- bare cubic TaN(100), distorted, surface Ta atom (bonded to 5 N, and to O of the adsorbate; 0.6 Å below the adsorbate-free surface's top heavy atom; one of 2 alike) beside intact adsorbed acetic acid, coverage 0.65 per nm²: r2SCAN+rVV10 (remark: the thin slab distorts; the surface is metastable, as it has a lower form; at best metastable, as a reacted form is lower) shortest bond length Ta-N 2.21 Å, longest bond length Ta-N 2.35 Å, bond length Ta-O (to the adsorbate) 2.22 Å